First-principles data

A Ge dopant on an In site paired with a N dopant on an O site in cubic In2O3 (charge +1, spin 1/2, on the In site with 6 O at a mean 2.18 Å, about C1 symmetry, nucleus: In with 6 O at 2.12 to 2.29 Å, 4.06 Å from the atom with the most spin) was studied in HSE06 (remark: this charge is never the stable one; the isotropic part lacks core polarization), where its ¹¹⁵In isotropic hyperfine constant equals -11.8 MHz and its ¹¹⁵In dipolar hyperfine coupling T (A∥ = A_iso + 2T) equals 0.20 MHz.